Calculations on Ti8VGe2 (C2/m) with r2SCAN meta-GGA yield a mean atomic volume of 16.7 Å³ per atom. With r2SCAN meta-GGA, we obtain for Nb2FePd (P4/mmm) a net spin moment of 0.36 μ_B/atom. Calculations on C2H7ClN4O4S (#2) with r2SCAN+rVV10 yield a C45 of 0.4 GPa, a C46 of -3.3 GPa and a C56 of 0.1 GPa. Calculations on Sr2ZnRuO6 (#87) with r2SCAN meta-GGA yield a net spin moment of 0.20 μ_B/atom. With r2SCAN meta-GGA, we obtain for BaCuP2 (#63) an interband ε_2 averaged over 800–2500 nm of 14. Calculations on BaAl2Si2 (#139) with r2SCAN meta-GGA yield a minimum aluminum–silicon bond distance d_min of 2.62 angstrom and a minimum barium–silicon bond distance d_min of 3.46 angstrom. Calculations on SrAu6Al3 (#1) with r2SCAN meta-GGA yield a CIELAB lightness L* of 84, a CIELAB a* of 0.00, a b* coordinate in CIELAB colour space of 3 and a C* (CIELAB color) of 3. With r2SCAN+rVV10, we obtain for Rb3PuBr6 (P21/c) a net spin moment of 0.50 μ_B/atom.